Computed values

At the optB88-vdW//rev-vdW-DF2 level, the reaction Co(tmeda)Cl2(g) + 2 Zn(C2H5)2(g) → Co(s) + 2 Zn(C2H5)Cl(g) + CH3N(CH3)CHCHN(CH3)CH3(g) + C2H4(g) + C2H6(g) + H2(g) (tmeda: tetramethylethylenediamine) (remark: this method missed its lab check, putting depositions too far uphill) shows an electronic energy of reaction of -0.08 eV, a reaction free energy at 200 °C with each gas at 1 bar of -2.43 eV, a reaction free energy at 300 °C with each gas at 1 bar of -2.84 eV and a reaction free energy at 400 °C with each gas at 1 bar of -3.26 eV. According to r²SCAN on r²SCAN+rVV10 geometries, a C atom (bonded to 3 H and Al) of intact adsorbed AlMe2(OiPr) on pristine monoclinic HfO$_{2}$($\bar{1}$11) (surface concentration Γ = 0.76 nm⁻²) has a ground-state partial charge on C from Bader analysis of -0.71 e, a Bader charge on C in the core-hole state, including the charge of the hole of -1.35 e and a screening electrons gained by the adsorbate with the core hole (Bader count, which overstates charge transfer) of 0.11. According to HISS, the Si–vacancy complex (Si$_\text{As}$–V$_\text{As}$) in zincblende gallium arsenide (N↑ − N↓ equivalent to 1 μB at q = -1 and 0 μB at q = -2, higher-lying local minimum at q = -1) (remark: one charge is never the lowest (negative U); the pair isn't bound at some charges; this method missed its lab check) has a (1−/2−) CTL above the VBM of 1.28 eV and a (1−/2−) CTL below the CBM of 0.44 eV. According to r²SCAN on HSE06 geometries, Cr at the Sn position (Cr$_\text{Sn}$) in rutile tin dioxide [P4$_{2}$/mnm] (charge 0, spin 1, about D2h symmetry, nucleus: Sn with 6 O at 2.06 to 2.08 Å, 3.69 Å from the atom with the most spin, mean of 4 alike) has a Voronoi spin population of the atom of 0.002 electrons. According to r²SCAN on HSE06 geometries, the C–Mg complex (C$_\text{N}$–Mg$_\text{Al}$) in wurtzite aluminum nitride (charge 0, spin 1, about Cs symmetry, nucleus: N with 4 Al at 1.87 to 1.92 Å, 3.11 Å from the atom with the most spin, mean of 2 alike) (remark: the ground state is unsure) has a ¹⁴N quadrupole coupling constant e²qQ/h of 0.44 MHz and a Voronoi spin population of the atom of 0.065 electrons. According to r²SCAN+rVV10, the band of the Hf-Cl stretch of Cl bonded to Hf (one mode per cell) at the reacting site before the step O-H* + (O)2HfCl2* → (O)3HfCl* + HCl (earlier: HfCl4 binds at O-H and loses Cl as HCl, then the grafted group loses Cl as HCl to another O-H) on hydroxylated alpha-Al$_{2}$O$_{3}$ (0001) carrying 15.3 × 10¹⁴ bridging OH/cm² (1.4 nm² supercell) (remark: less sure, as it couples to atoms that were held) has a proportion of the band due to the named motion of 73 %. At the r²SCAN + harmonic transition-state theory level, V_O near the SiO$_{2}$/Al$_{0.25}$Ga$_{0.75}$N interface on the polar faces of Al$_{0.25}$Ga$_{0.75}$N (1.0 Å into the amorphous SiO2 from interface 1, the metal face, (0001), of Al0.25Ga0.75N against SiO2, total charge +2, reaction: H in the O vacancy + H on a nearby anion → the vacancy + H2) (remark: one path at one site in one model; the H2 is bound to the site; only H's modes are counted, with one too many at the saddle; no tunnelling; not checked against measurements) shows a factor by which the forward reaction is faster with hydrogen than with deuterium at 125 °C of 1.5 and a factor by which the forward reaction is faster with hydrogen than with deuterium at 400 °C of 1.1. According to r²SCAN ΔSCF on r²SCAN+rVV10 geometries, a Cl atom (bonded to 2 Cu of the surface; one of 2 alike) of reacted Si2Cl6 (split into Cl4Si2 (on Cu and O) and 2 × Cl (on Cu)) on clean (111) surface of Cu$_{2}$O (surface concentration Γ = 0.81 nm⁻²) (remark: not checked against measurements; another termination may be more stable; the surface is metastable, as it has a lower form; other products may be lower) has a chemical shift ΔE$_{b}$ of the chlorine 2p3/2 binding energy relative to chlorine bonded to silicon in Si$_{2}$Cl$_{6}$ vapour of -3.42 eV, a Cl 2p3/2 BE shift, initial-state part (reference: Cl bonded to Si in gas-phase Si$_{2}$Cl$_{6}$) of -1.19 eV and a final-state contribution to the Cl 2p3/2 core-level shift relative to Cl bonded to Si in gas-phase Si$_{2}$Cl$_{6}$ of -2.23 eV. At the RPBE on r²SCAN geometries level, vacancy-assisted Si migration in ruthenium aluminide [Pm$\bar{3}$m] (initial Si substitution on the Ru sublattice with an Ru vacancy, most stable pair places Si on an Al site, chemical-potential bounds set by the pure elements or zero vacancy formation energy, no other compounds considered) (remark: the same calculation in r2SCAN missed its lab check; diffusion in real samples may be far faster) shows a Q with thermal equilibrium vacancies (Ru-rich limit) of 2.45 eV and a Q with thermal equilibrium vacancies (Al-rich limit) of 1.18 eV. At the PBEsol on r²SCAN geometries level, Re_Ru in a-Ru$_{70}$Ta$_{30}$ (avg. over sites) (remark: not checked against measurements; a learned potential made the glass) shows a ΔE$_{sub}$, reference: bulk Re, bulk Ru of 0.18 eV. At the HSE06//r²SCAN+rVV10 level, a rearranged form of bare monoclinic ZrO2(001), after replacing 5.6 O per nm² by S (1.07 nm² cell) (remark: a rebuilt layer, which a real surface needn't reach) shows a shift of the vacuum level from the unmodified surface, relative to the potential deep in the slab of 0.92 eV. At the rev-vdW-DF2 level, a bilayer of SnSSe (Se-Sn-S from the bottom) on SnSe$_{2}$ in AbC AcB stacking (site order bottom to top, uppercase = anion, coherently strained layers) (remark: not checked against measurements) shows a valence-band maximum (VBM) vs. vacuum above the slab of -6.347 eV and a conduction band edge E$_{c}$ relative to the vacuum level on the upper side of -5.750 eV.